First-principles data

Compound & Space group & Case & Functional & Calculated band gap [eV] \\
\hline
ordered SnS$_{0.25}$Se$_{1.75}$ & Pm, No. 6 & - & HSE06 hybrid DFT & 1.09 \\
CoAl3 & P4/mmm & (110) surface, 9.7 Å film & DFT (PBEsol) & 0.00 \\